Simulation summary

| crystal | symmetry | case | theory | magnetic moment per atom [Bohr magnetons per atom] | measured |
|---|---|---|---|---|---|
| Zr-Mo-Fe-Sn compound ZrMo3Fe3Sn6 | Cmm2 | at the lattice parameters of ZrMo3Fe3Ge6 | AM05 | 0.50 | - |
| Co-Ag-Cu compound CoAgCu2 | Cmmm | - | GGA-PBE | 0.38 | - |
| strontium titanium hafnium oxide (SrTi2HfO6) | R32 | - | r²SCAN | 0.19 | - |
| PtNi | R-3m | - | GGA-PBE | 0.48 | PtNi (disordered, Fm-3m): saturation moment per atom 0.25 μB (disordered, vibrating sample magnetometer) |
| CsCl-type CoSi | Pm-3m | - | GGA-PBE | 0.31 | - |
| lithium vanadium bismuth oxide (LiV2Bi3O8) | Cm | - | PBE+U | 0.29 | - |
| VW2MoS8 | P-6m2 | on the lattice of NbW2MoS8 | PBE+D3(BJ) | 0.07 | - |
| V-Mn-Ga compound V2Mn3Ga3 | P63/mcm | - | GGA-PBE | 0.94 | - |